DFT results

r2SCAN+rVV10 on rescaled r2SCAN geometries gives I at a vacancy trap site in W (tungsten) (space group Pm-3n) (the lowest of the inequivalent W sites, I next to 14 W) (remark: not checked against measurements; the small cell strains the interstitial, raising its energy) an Eb of interstitial I to the vacancy (no ZPE, Eb > 0 for attraction) of 10.96 eV and a zero-point-corrected vacancy binding energy E_bind of interstitial I (ZPE from r2SCAN, positive when binding is favorable) of 10.98 eV.
PBEsol on rescaled r2SCAN geometries gives the bound I–vacancy pair, with the vacancy on the Ni site, in NiSi (nickel monosilicide) (space group Pnma) (I next to 5 Ni and 4 Si, one Si atom moved from its own site to a site of Ni) (remark: not checked against measurements; the lowest interstitial has a host atom off its site, which may take a high barrier to reach; the small cell strains the interstitial, raising its energy) an Eb of interstitial I to the vacancy (no ZPE, Eb > 0 for attraction) of 2.20 eV and a zero-point-corrected vacancy binding energy E_bind of interstitial I (ZPE from r2SCAN, positive when binding is favorable) of 2.20 eV.